First-principles data

Task: estimate the rVV10 result for CBrAs (R3m) (-1% biaxial strain in the (0001) plane).
Answer: calculated VBM–CBM gap 2.44 eV

Q: What does r2SCAN meta-GGA give for ordered InSb0.5As0.5 (P-4m2) (+1% uniaxial strain along [110], other dimensions held)?
A: The ⟨d_NN⟩ is 2.739 Å, the shortest Sb–neighbor distance in the first coordination shell is 2.819 Å and the longest Sb bond length in the first coordination shell is 2.821 Å.